DFT results

When a substrate-free TiO$_{2}$ film (tetragonal rutile, P42/mnm) with (110) orientation and 6 layers of cations (2×1 cell, bare, doped with 1 N for O and 1 F for O per 38 Å² cell, dopants in the middle layers) is calculated with r2SCAN+rVV10 (remark: not checked against measurements), the mean number of cations bound to F is 3, the mean bond length of F is 2.100 Å, the mean Bader charge of F is -0.79 e, the mean number of cations bound to N is 3, the mean bond length of N is 1.890 Å and the mean Bader charge of N is -1.32 e.